* Cl substituting for Co at the coincidence interface of Si-terminated CoSi2(111) with Ta-terminated WC-type TaN(0001), substituting for Co 1.5 Å from the interface plane, one solute atom per 0.86 nm², matched at 7:12 surface cells, rotated by 10.9°, TaN strained by -2.2% and -2.2%: r2SCAN (remark: not checked against measurements; an idealized interface, with no sites tried inside the TaN) segregation energy from a substitutional site in bulk CoSi2 (negative if bound) 0.90 eV
* AlH3(N(CH3)3) adsorbed on Al-terminated θ-CuAl2(001) precovered with 3.3 (Cp) per nm², A = 1.83 nm²: rev-vdW-DF2 (remark: the surface itself rearranges; an adsorbed state may be short-lived; the search may have missed a lower arrangement of the layer) shortest bond from adsorbate Al to surface Cu 2.64 Å, shortest bond from adsorbate Al to surface Al 2.73 Å, shortest bond from adsorbate H to surface Al 1.75 Å, Al-N bond length within the adsorbate 2.11 Å, C-N bond length within the adsorbate 1.48 Å, longest Al-H bond length within the adsorbate 1.81 Å
* gaseous SiMe3(tBu), name: (tert-butyl)trimethylsilane: binary-encounter-Bethe (BEB) theory on G0W0 levels//ωB97X-D3(BJ) (remark: not checked against measurements) total electron-impact ionization cross section at 70 eV 25.3 Å², total electron-impact ionization cross section at 100 eV 24.2 Å², total electron-impact ionization cross section at 200 eV 18.8 Å², total electron-impact ionization cross section at 500 eV 10.8 Å², total electron-impact ionization cross section at 1000 eV 6.49 Å²
* cleavage of HCN* into CH* + N* on a D0₂₃ ZrAl3(110) slab terminated by Al: RPBE//rev-vdW-DF2 activation barrier from the adsorbed reactant 0.61 eV, energy of the transition state relative to the gas-phase reactant -0.50 eV
* interstitial H in amorphous In-W-Zn oxide (In:W:Zn = 3:1:2), 18 sampled sites that can trap electrons, Fermi level at the conduction band minimum: r2SCAN (remark: a learned potential made the glass; not checked against measurements; single trapped electrons weren't searched, and may be lower in hybrids) share of sites whose stable charge is +1 83 %, share of sites whose stable charge is -1 17 %
* rutile TiO2 with 1 Pb for Ti and 2 Ta for Ti in 16 formula units, lowest arrangement found, stress-free, space group P1, the ideal rutile cell's axes a ≤ b, single domain at 0 K and fixed strain: PBEsol (remark: the same calculation in r2SCAN+rVV10 missed its lab check; the rutile cell can't hold a distortion that may lower it; the cell is polar, so this may be a frozen ferroelectric's response; the gap is narrow, which makes responses unsure; undoped rutile TiO2 comes out much too soft) lowest principal static permittivity 60.6, middle principal static permittivity 253, highest principal static permittivity 392
* amorphous In-Ga-Zn oxide (In:Ga:Zn = 1:3:6), Ga atom (bonded to 4 O; 2.94 Å from the defect) at interstitial H (charge -1; as H on metal; nearest metals Zn at 1.6 Å, Zn at 1.8 Å, Zn at 2.6 Å, Ga at 2.9 Å and Ga at 3.4 Å): r2SCAN (remark: such values missed their lab check; a learned potential made the glass; usually not the lowest form at this charge; includes a lasting rearrangement of the glass; the sign means little, as η is near 1) quadrupole coupling C_Q of ⁷¹Ga 15.0 MHz, field-gradient asymmetry η 0.90
* Mo(211) surface carrying 6.2 adsorbed nitrogen atoms per nm², with no termination before adsorption, cell area 0.97 nm²: rev-vdW-DF2//r²SCAN+rVV10 (remark: r2SCAN+rVV10 missed its lab check on level shifts; r2SCAN+rVV10's magnetism here may be an artefact) work function 4.79 eV, change in work function from the unmodified surface 0.43 eV
* a C dangling bond (backed by three Si) near the interface of SiO2 on the polar faces of 4H-SiC (model 3), 0.8 Å into the 4H-SiC from interface 2, the C face, (000-1), of 4H-SiC against SiO2, total charge +1, reaction: C-H + H in a bond of the channel → bare C + H2: HISS (remark: one path at one site in one model; the bonds that change differ from those named; the same calculation in HSE06 missed its lab check) forward barrier 2.58 eV, reverse barrier 0.18 eV, reaction energy (final less initial state) 2.40 eV
* monoclinic ZrO2 (space group P21/c), N on O's site next to Sc on Zr's site, charge +1, spin 1/2, on the O site with 3 Zr at a mean 2.09 Å, about C1 symmetry, nucleus: Zr with 6 O at 2.06 to 2.27 Å and 1 N at 2.25 Å, 2.25 Å from the atom with the most spin: r²SCAN on HSE06 geometries (remark: the isotropic part is numerically unsure by about 3 MHz; the isotropic part lacks core polarization; in a test radical the isotropic part was over 25% off the all-electron value) isotropic ⁹¹Zr hyperfine coupling a 12.1 MHz
* alpha-gallium sesquioxide (space group R-3c), substitutional Mn on the Ga site, charge state +1, 3 unpaired electrons: PBEsol distance from Mn to O (the 3 nearest O) 1.88 Å, stretching force constant between Mn and O (the 3 nearest O) 7.0 eV/Å², distance from Mn to O (the 4th to 6th nearest O) 1.96 Å, stretching force constant between Mn and O (the 4th to 6th nearest O) 4.3 eV/Å²
* polar orthorhombic (Pca21) HfO2 with Sr on 6.25% of the cation sites and compensating vacancies on 3.12% of the O sites, (111) film with εxx = εyy = 0% in the film plane, one Hf30Sr2O62 SQS supercell, homogeneous reversal, former spacer layers carrying the polarization afterwards and former polar layers acting as spacers: r2SCAN (remark: not checked against measurements) switching barrier 67.1 meV per formula unit, energy of the reversed state relative to the start, with the dopants left in place 53.5 meV per formula unit, spontaneous polarization (half the charge switched along c) 43.9 μC/cm²
* CdF2(111), reaction Cd(acac)* + F* + Sn(acac)2(g) → Cd(acac)2* + SnF(acac)(g) at a top Cd atom (originally bonded to 7 F), 1.50 nm² cell: ωB97M-V//r²SCAN+rVV10 (remark: not checked against measurements) reaction energy of the ligand's uptake -0.11 eV
* •Ge≡Ge3 defect near the HfO2/Ge(001) interface, 0.7 Å into the Ge from interface 2, the lower (001) face of Ge against HfO2, total charge 0, reaction: among the atoms of Ge• + HCl, a step that breaks Ge-Ge, Hf-O and O-H and forms Ge-H and Hf-Cl: RPBE (remark: one path at one site in one model; the start was held apart, and is no minimum; the end is hardly a minimum; the products have a lower arrangement; not checked against measurements) reaction energy (final less initial state) 2.00 eV
* 6-cation-layer free-standing (0001) slab of hexagonal wurtzite ZnO (P63mc), 2×2 lateral cell of 36 Å², positive face decorated with NH2⁻ and negative face with H⁺, 2 per face per cell: r²SCAN on r²SCAN+rVV10 geometries (remark: not checked against measurements; the bare film is only metastable) energy change from the bare film (per pair of charges put on the faces, taking up NH3, negative if favorable) -2.706 eV
* monoclinic HfO2 (space group P21/c), Nb on Hf's site next to S on O's site, in its lowest form at each charge: HSE06 (remark: not checked against measurements) transition level above valence band (0/-1) 4.27 eV, pressure coefficient of the transition level's height above the valence band (0/-1) 13 meV/GPa, pressure coefficient of the transition level's depth below the conduction band (0/-1) -13 meV/GPa
* RhCl(PF3)2_ads + BH2_ads → Rh(PF3)2_ads + BH2Cl_ads over Rh(211): harmonic transition-state theory on RPBE//rev-vdW-DF2 (remark: a bond is so stretched that an adsorbate may be little more than its pieces; the barrier may be far too high, as the path may not begin at the reactant's lowest pose; the path may not begin at the reactant's pose; no saddle, as the path falls straight to the products) log10 of the forward rate constant in s⁻¹ (200 °C, per site at unit coverages) 2.9, log10 of the forward rate constant in s⁻¹ (300 °C, per site at unit coverages) 4.5, log10 of the forward rate constant in s⁻¹ (400 °C, per site at unit coverages) 5.6
* deposition of ZrSi2(s) from ZrI4(g) and 4 SiH2I2(g), releasing 2 SiI2(g) and 8 HI(g): optB88-vdW//rev-vdW-DF2 (remark: this method missed its lab check, putting depositions too far uphill) electronic reaction energy 8.42 eV, reaction free energy with each gas at 1 bar (200 °C) 4.98 eV, reaction free energy with each gas at 1 bar (300 °C) 4.35 eV, reaction free energy with each gas at 1 bar (400 °C) 3.71 eV
* AlN (aluminium nitride), substitutional Be on the Al site complexed with substitutional Si on the Al site, charge +1, spin 1/2, about Cs symmetry, nucleus: N with 4 Al at 1.89 to 1.90 Å, 2.89 Å from the atom with the most spin, mean of 2 alike: HSE06 net p spin on the atom (in its PAW sphere) 0.032 electrons
* a-In–Ga–Zn–O with cation ratio In:Ga:Zn = 1:1:2, Zn atom (bonded to 4 O; 3.92 Å from the defect) at an O vacancy (charge +2; the missing O was bonded to 1 In, 1 Ga and 1 Zn; nearest metals In at 2.2 Å, Ga at 2.3 Å, Zn at 2.4 Å, Zn at 3.2 Å and Zn at 3.3 Å): r2SCAN (remark: not checked against measurements; a learned potential made the glass; without the cell's charged background, about 0.2 eV higher per unit of positive charge; with the core hole its sign may differ) initial-state Zn 1s binding-energy shift (relative to its element's mean in the defect-free film) -0.02 eV, initial-state Zn 1s binding-energy shift (relative to the same atom without the defect) 0.02 eV
* TS3 structure on the aqueous-phase pathway for Si–Ge scission of Si(OH)3-Ge(GeH3)3 (a molecular model of SiGe) by the OH⁻ anion, 3 further explicit waters, etchant at 1 mol/L, associative path; at this point: H transfer: ωB97M-V/SMD//B3LYP-D4 intrinsic atomic orbital charge on the central Si 1.91 e, intrinsic atomic orbital charge on the leaving Ge -0.28 e
* V(001)/P4mm-PbZr0.5Ti0.5O3(001)/V(001) junction in short circuit, 17 cation planes thick, ending in (Zr,Ti)O2, ordered alloy, bcc V strained to fit the film, abrupt single-domain model: LDA on r²SCAN+rVV10 geometries (remark: the same calculation in HSE06 missed its lab check; the electrode is strained by up to 5.3%; carriers spilled into the film in r2SCAN+rVV10, so barriers and fields reflect a pinned band edge, not the interface; electrons in the film probably pin an interface's barrier) electron barrier (interface that the polarization points away from) 0.04 eV, electron barrier (interface that the polarization points toward) -0.19 eV, hole barrier (interface that the polarization points away from) 2.29 eV, hole barrier (interface that the polarization points toward) 2.52 eV
* reaction HfBr4(g) + SiCl4(g) + 4 H2(g) → HfSi(s) + 4 HBr(g) + 4 HCl(g): optB88-vdW//rev-vdW-DF2 (remark: this method missed its lab check, putting depositions too far uphill) electronic reaction energy 7.42 eV, reaction free energy with each gas at 1 bar (200 °C) 5.92 eV, reaction free energy with each gas at 1 bar (300 °C) 5.61 eV, reaction free energy with each gas at 1 bar (400 °C) 5.31 eV
* 4H-SiC (space group P63mc), B on Si's site next to S on C's site, 4H polytype, charge 0, spin 1/2, on the hexagonal site of C and the hexagonal site of Si, about Cs symmetry, nucleus: S with 1 B at 2.09 Å and 3 Si at 2.18 to 2.23 Å, part of the defect, 2.23 Å from the atom with the most spin: r²SCAN on HSE06 geometries (remark: the cell is far too small for this state; sensitive to the k-mesh; the isotropic part lacks core polarization) isotropic ³³S hyperfine coupling a 49.3 MHz, axial ³³S hyperfine coupling b (A∥ = a + 2b) 1.66 MHz
* luzonite Ga0.75Al0.25As (space group P-43m), substitutional Pd on the Ga site, ordered alloy: r²SCAN with HSE06 band edges (remark: unreliable, as a larger cell changes the relaxation energy greatly) relaxation energy (electron capture at charge 0) 0.17 eV, mean phonon energy (electron capture at charge 0) 23 meV
* a-In–Ga–Zn–O with cation ratio In:Ga:Zn = 5:1:6, Zn atom (neighbours O at 1.97, 2.00 and 2.15 Å; H at 1.60 Å; nearest metal Zn at 2.77 Å; 1.6 Å from the defect) at interstitial H (charge -1; as H on metal; nearest metals Zn at 1.6 Å, Zn at 1.7 Å, In at 3.1 Å, In at 3.4 Å and Zn at 3.4 Å): HSE06 on r²SCAN geometries (remark: such values missed their lab check; a learned potential made the glass; usually not the lowest form at this charge; includes a lasting rearrangement of the glass; the sign means little, as η is near 1) quadrupole coupling C_Q of ⁶⁷Zn -26.8 MHz, field-gradient asymmetry η 0.99
* wurtzite-type GaN with beryllium substituted on 16.7% and germanium on 16.7% of the cation sites, no applied stress, one SQS realization with cell contents Ga32Be8Ge8N48: LDA (remark: not checked against measurements) lattice constant a 3.089 Å, lattice constant c 5.035 Å
* CH3NH2* → CH2NH2* + H* on the Si-terminated Mo5Si3(110) surface: r²SCAN+rVV10//rev-vdW-DF2 (remark: the same calculation in rev-vdW-DF2 missed its lab check) activation barrier from the adsorbed reactant 0.96 eV, energy of the transition state relative to the gas-phase reactant -0.22 eV
* first transition state in the aqueous cleavage of the Si-O bond of SiF3-OZr(OH)3 (a cluster model of a silicate of Zr) by water, 3 further explicit waters, in pure water, associative path; at this point: Si-O forms and H transfer: B3LYP-D4/C-PCM Si-O distance (bond to the leaving group) 1.609 Å, magnitude of the imaginary frequency 567 cm-1, Si-O distance (forming bond) 1.903 Å, angle between the forming bond and the bond to the leaving group 89 degrees
* beta-yttrium(III) fluoride, interstitial P, μi = μi(pure element) for every species: r²SCAN with HSE06 band edges (remark: a lower state may be missing; not checked against measurements) formation energy with Fermi level in mid gap 6.27 eV, most stable charge with Fermi level in mid gap 1 e
* a-In–Ga–Zn–O with cation ratio In:Ga:Zn = 1:4:1, O atom (bonded to 1 In and 2 Ga at 1.84 to 2.19 Å), pristine structure from quench run 4: HSE06 on r²SCAN geometries (remark: such values missed their lab check; a learned potential made the glass) quadrupole coupling C_Q of ¹⁷O 5.01 MHz
* the aqueous cleavage of the Sn-N bond of Sn(OH)3-NHSn(OH)3 (a cluster model of the oxidised surface of a nitride of Sn) by F⁻, 3 further explicit waters, etchant at 1 mol/L, a path on which the metal first binds the new group: ωB97M-V/C-PCM//B3LYP-D4 (remark: this method missed its lab check; includes the metal's uptake of water; the metal may hold too few waters; forms with a further bridge, which can be much lower, were left out) Gibbs energy of the first transition state relative to the separated reactants (Sn-F forms and H transfer, 25 °C) -87.1 kJ/mol